DFT results

Within DFT-r2SCAN, an O atom (bonded to 3 In and 1 Ga; 3.26 Å from the defect) at an O vacancy holding one H (charge +1; as H on metal; the missing O was bonded to 1 In, 2 Ga and 1 Zn; nearest metals Ga at 1.9 Å, Zn at 2.1 Å, In at 2.3 Å, Ga at 2.5 Å and Ga at 2.9 Å) in amorphous form of InGaZnO4 (remark: such values missed their lab check; a learned potential made the glass) is found to have a quadrupole coupling C_Q of ¹⁷O of 2.31 MHz and a field-gradient asymmetry η of 0.82.